Simulation summary

Crystal	Symmetry	Case	Method	Calculated smallest direct gap [eV]	lab value
monoclinic Ag2SrBaS2Se	Cm	at 3 GPa	HSE	2.012	-
rhombohedral ordered Sn0.4Ge0.6S0.4Se0.6	R3m	-	HSE	0.509	-
rhombohedral NaH3N3C3O3Cl	R3m	-	HISS	7.142	-
K2NiF4-type dibarium stannate	-	+3% uniaxial strain along [100]	GW (G0W0@HSE06)	5.236	-
K2InGaH4	Amm2	-	HSE	1.764	-
Zn3In2O6	R3m	-	HSE	2.285	Zn3In2O6 (lamellar, wurtzite-type ZnO slabs interspersed with InO3 lamella, R-3m): band gap 2.6 eV
monoclinic Ga4NP2As	Cm	+2.4% biaxial strain in the (001) plane	Hartree-Fock	6.261	-
chalcopyrite silver gallium ditelluride	-	-	GLLB-SC	0.813	band gap 1.32 eV (chalcopyrite, 300 K)